formula & symmetry & method & remark & highest Γ-point phonon frequency [1/cm] \\
\hline
K$_2$HSBr & P2$_1$/m & MACE-MPA-0 (machine-learned potential) & without LO-TO splitting & 2509 \\
Y$_2$Zn$_6$Ge$_3$ (yttrium zinc germanide) & P$\bar{6}$2m & PET-MAD-S 1.6 (machine-learned potential) & without LO-TO splitting & 257 \\
Ti$_2$TaMo$_3$ intermetallic & P3m1 & DFT (PBEsol) & without LO-TO splitting & 279 \\
Pt$_3$CuAl$_2$ intermetallic & P4/mmm & DFT (PBEsol) & without LO-TO splitting & 369 \\
FePt$_2$Au intermetallic & R$\bar{3}$m & PET-OMat-S (machine-learned potential) & without LO-TO splitting & 268 \\
Cs$_3$Au$_2$Br (cesium gold bromide) & P4/mmm & PET-OMat-S (machine-learned potential) & without LO-TO splitting & 82 \\
V$_5$MnFe$_4$ intermetallic & P4/mmm & DFT (r2SCAN) & doubtful; without LO-TO splitting & 296 \\
CdZn$_4$S$_4$Se & I$\bar{4}$m2 & Stillinger-Weber (force field) & without LO-TO splitting & 458 \\
Bi$_2$Sb$_2$Se$_3$Te$_3$ & P2/m & rVV10 & without LO-TO splitting & 162 \\
Ti5Ru4Rh & P4/mmm & DFT (PBEsol) & without LO-TO splitting & 361 \\
Sc$_4$InAl intermetallic & P$\bar{6}$m2 & MACE-MPA-0 (machine-learned potential) & without LO-TO splitting & 262 \\
Mg3PtAl3Ge2 & P-62m & DFT (PBEsol) & without LO-TO splitting & 341 \\
K$_2$MgGeS$_4$ & C2 & SevenNet-l3i5 (machine-learned potential) & without LO-TO splitting & 368 \\
Sc2CuSe & Cmcm & DFT (PBEsol) & without LO-TO splitting & 266 \\
Mn2Fe3Co2 & C2/m & MACE-MPA-0 (machine-learned potential) & without LO-TO splitting & 258 \\
Y$_2$SSeH$_2$ & P$\bar{3}$m1 & DFT (PBEsol) & without LO-TO splitting & 1174 \\